First-principles data

compound	space group	method	result
nickel hafnium telluride (NiHfTe)	Cmcm, No. 63	r2SCAN+rVV10	electrons per atom (filled shells, Ni 3d) 8.8; band centre from the Fermi level (filled shells, Ni 3d) -2.40 eV; electrons per atom (filled shells, Hf 5d) 3.1; band centre from the Fermi level (filled shells, Hf 5d) -2.84 eV; electrons per atom (filled shells, Te 5s) 1.8; band centre from the Fermi level (filled shells, Te 5s) -11.67 eV
YZrPb	P4/nmm	r2SCAN	electrons per atom (filled shells, Y 4d) 1.9; band centre from the Fermi level (filled shells, Y 4d) -1.81 eV; electrons per atom (filled shells, Zr 4d) 3.1; band centre from the Fermi level (filled shells, Zr 4d) -1.28 eV; electrons per atom (filled shells, Pb 6s) 1.4; band centre from the Fermi level (filled shells, Pb 6s) -9.05 eV
SrAg3O4	Pm-3n	r2SCAN	electrons per atom (filled shells, Ag 4d) 9.4; band centre from the Fermi level (filled shells, Ag 4d) -4.34 eV; electrons per atom (filled shells, O 2p) 5.1; band centre from the Fermi level (filled shells, O 2p) -3.58 eV
barium scandium neptunium oxide (Ba<sub>3</sub>ScNp<sub>2</sub>O<sub>9</sub>)	Cm, No. 8	r2SCAN+U	electrons per atom (filled shells, Np 5f) 3.7; band centre from the valence band top (filled shells, Np 5f) -1.49 eV; electrons per atom (filled shells, O 2p) 4.9; band centre from the valence band top (filled shells, O 2p) -3.23 eV
cesium scandium zirconium telluride (Cs<sub>3</sub>Sc<sub>3</sub>ZrTe<sub>8</sub>)	R-3m, No. 166	r2SCAN+rVV10	electrons per atom (filled shells, Cs 5p) 6.0; band centre from the valence band top (filled shells, Cs 5p) -9.31 eV; electrons per atom (filled shells, Sc 3d) 1.7; electrons per atom (filled shells, Zr 4d) 2.7; electrons per atom (filled shells, Te 5s) 1.8; band centre from the valence band top (filled shells, Te 5s) -10.74 eV
La<sub>6</sub>RhSe<sub>3</sub>S<sub>2</sub>	C2/m, No. 12	r2SCAN+rVV10	electrons per atom (filled shells, Se 4p) 4.5; band centre from the Fermi level (filled shells, Se 4p) -4.20 eV; electrons per atom (filled shells, S 3p) 4.5; band centre from the Fermi level (filled shells, S 3p) -4.61 eV
Sc3OsZn2	Cmmm	r2SCAN	electrons per atom (filled shells, Sc 3d) 2.0; band centre from the Fermi level (filled shells, Sc 3d) -1.88 eV; electrons per atom (filled shells, Os 5d) 7.3; band centre from the Fermi level (filled shells, Os 5d) -2.15 eV; electrons per atom (filled shells, Zn 3d) 9.9; band centre from the Fermi level (filled shells, Zn 3d) -7.28 eV
AcCrPoO<sub>6</sub>	P-31c, No. 163	r2SCAN	electrons per atom (filled shells, Po 6p) 1.3; band centre from the valence band top (filled shells, Po 6p) -5.76 eV; electrons per atom (filled shells, O 2p) 4.8; band centre from the valence band top (filled shells, O 2p) -3.24 eV
rubidium copper vanadium telluride (Rb<sub>2</sub>CuVTe<sub>4</sub>)	Fddd, No. 70	r2SCAN+rVV10	electrons per atom (filled shells, Te 5s) 1.8; band centre from the valence band top (filled shells, Te 5s) -10.60 eV; electrons per atom (filled shells, Te 5p) 4.7; band centre from the valence band top (filled shells, Te 5p) -2.10 eV
Pd<sub>2</sub>Cu<sub>2</sub>Ag<sub>2</sub>Au intermetallic	C2/m, No. 12	r2SCAN	electrons per atom (filled shells, Pd 4d) 9.5; band centre from the Fermi level (filled shells, Pd 4d) -2.39 eV; electrons per atom (filled shells, Cu 3d) 9.8; band centre from the Fermi level (filled shells, Cu 3d) -2.31 eV; electrons per atom (filled shells, Ag 4d) 9.8; band centre from the Fermi level (filled shells, Ag 4d) -4.72 eV
zincospiroffite (Zn<sub>2</sub>Te<sub>3</sub>O<sub>8</sub>)	-	r2SCAN	electrons per atom (filled shells, Zn 3d) 9.9; band centre from the valence band top (filled shells, Zn 3d) -4.12 eV; electrons per atom (filled shells, Te 5s) 1.4; band centre from the valence band top (filled shells, Te 5s) -8.18 eV; electrons per atom (filled shells, Te 5p) 1.9; band centre from the valence band top (filled shells, Te 5p) -4.09 eV
Rb<sub>2</sub>S<sub>2</sub>O<sub>3</sub>·H<sub>2</sub>O	C2/m, No. 12	r2SCAN	electrons per atom (filled shells, O 2p) 4.9; band centre from the valence band top (filled shells, O 2p) -3.86 eV
AgGaAl2	C2/c	r2SCAN	electrons per atom (filled shells, Al 3p) 2.1; band centre from the Fermi level (filled shells, Al 3p) -4.50 eV
Li<sub>4</sub>Mn<sub>3</sub>Ti<sub>3</sub>Sn<sub>2</sub>O<sub>16</sub>	Cm, No. 8	r2SCAN+U	electrons per atom (filled shells, Sn 5p) 0.9; band centre from the valence band top (filled shells, Sn 5p) -5.85 eV; electrons per atom (filled shells, O 2p) 5.1; band centre from the valence band top (filled shells, O 2p) -4.40 eV
VPd<sub>5</sub>Au<sub>2</sub> intermetallic	Pbam, No. 55	r2SCAN	electrons per atom (filled shells, V 3d) 3.6; band centre from the Fermi level (filled shells, V 3d) -1.80 eV; electrons per atom (filled shells, Pd 4d) 9.4; band centre from the Fermi level (filled shells, Pd 4d) -2.53 eV; electrons per atom (filled shells, Au 5d) 9.7; band centre from the Fermi level (filled shells, Au 5d) -4.50 eV
barium lanthanum silicide (Ba<sub>5</sub>LaSi<sub>6</sub>)	Pnma, No. 62	r2SCAN	electrons per atom (filled shells, Ba 5p) 6.0; band centre from the Fermi level (filled shells, Ba 5p) -14.14 eV; electrons per atom (filled shells, La 5d) 2.4; band centre from the Fermi level (filled shells, La 5d) -2.54 eV; electrons per atom (filled shells, La 4f) 0.2; band centre from the Fermi level (filled shells, La 4f) -1.75 eV
barium ruthenium iridium oxide (Ba<sub>3</sub>Ru<sub>2</sub>IrO<sub>9</sub>)	R-3m, No. 166	r2SCAN	electrons per atom (filled shells, Ba 5p) 5.9; band centre from the Fermi level (filled shells, Ba 5p) -12.32 eV; electrons per atom (filled shells, Ru 4d) 5.9; band centre from the Fermi level (filled shells, Ru 4d) -4.02 eV; electrons per atom (filled shells, Ir 5d) 6.8; band centre from the Fermi level (filled shells, Ir 5d) -3.77 eV
titanium manganese rhodium silicide (TiMnRhSi)	F-43m, No. 216	r2SCAN	electrons per atom (filled shells, Ti 3d) 2.9; band centre from the valence band top (filled shells, Ti 3d) -2.73 eV; electrons per atom (filled shells, Mn 3d) 6.2; band centre from the valence band top (filled shells, Mn 3d) -1.39 eV; electrons per atom (filled shells, Rh 4d) 8.3; band centre from the valence band top (filled shells, Rh 4d) -4.00 eV
Mg<sub>2</sub>GeS<sub>4</sub>	I-42m, No. 121	r2SCAN	electrons per atom (filled shells, Ge 4s) 1.2; band centre from the valence band top (filled shells, Ge 4s) -9.62 eV; electrons per atom (filled shells, Ge 4p) 2.2; electrons per atom (filled shells, S 3p) 5.0; band centre from the valence band top (filled shells, S 3p) -1.69 eV
BaCa<sub>2</sub>Pd<sub>2</sub> intermetallic	C2/m, No. 12	r2SCAN	electrons per atom (filled shells, Ba 5p) 6.0; band centre from the Fermi level (filled shells, Ba 5p) -13.93 eV; electrons per atom (filled shells, Pd 4d) 9.7; band centre from the Fermi level (filled shells, Pd 4d) -2.70 eV
TlSc(SO<sub>4</sub>)<sub>2</sub>	P-3m1, No. 164	r2SCAN	electrons per atom (filled shells, Tl 6s) 2.0; band centre from the valence band top (filled shells, Tl 6s) -1.70 eV; electrons per atom (filled shells, Tl 6p) 0.4; band centre from the valence band top (filled shells, Tl 6p) -3.25 eV; electrons per atom (filled shells, Sc 3d) 1.2; band centre from the valence band top (filled shells, Sc 3d) -4.13 eV
VGe2	I4/mcm	r2SCAN	electrons per atom (filled shells, V 3d) 4.0; band centre from the Fermi level (filled shells, V 3d) -1.65 eV; electrons per atom (filled shells, Ge 4s) 1.5; band centre from the Fermi level (filled shells, Ge 4s) -8.04 eV; electrons per atom (filled shells, Ge 4p) 2.6; band centre from the Fermi level (filled shells, Ge 4p) -3.15 eV
YNiBi intermetallic	P6<sub>3</sub>mc, No. 186	r2SCAN	electrons per atom (filled shells, Y 4d) 2.2; band centre from the Fermi level (filled shells, Y 4d) -2.94 eV; electrons per atom (filled shells, Ni 3d) 9.0; band centre from the Fermi level (filled shells, Ni 3d) -2.00 eV; electrons per atom (filled shells, Bi 6s) 1.6; band centre from the Fermi level (filled shells, Bi 6s) -12.03 eV
CaCu<sub>9</sub>Cd<sub>2</sub> intermetallic	P4/mbm, No. 127	r2SCAN	electrons per atom (filled shells, Cu 3d) 9.8; band centre from the Fermi level (filled shells, Cu 3d) -3.05 eV; electrons per atom (filled shells, Cd 4d) 10; band centre from the Fermi level (filled shells, Cd 4d) -9.28 eV